Compound  Symmetry  System  Functional  Electronic density of states near the Fermi level (within about 0.2 eV) [states/eV per atom]
ordered IrIn₀.₅Ga₀.₅ (110) surface  P4/mmm  film 12.6 angstroms in thickness  LDA  0.554